interstitial H in amorphous InGaZnO4 of low density (5.24 g/cm³) (charge -1, as a hydroxyl whose O is bonded to Zn at 2.06 Å, In at 2.19 Å, with the next O 2.24 Å from H) was studied in DFT (r2SCAN) (remark: a learned potential made the glass; this method's wavenumbers just missed their lab check), where its ω(O-H), harmonic stretch equals 3762 cm⁻¹, its d_O-H equals 0.964 Å and its Q_B(H) equals 0.57 e.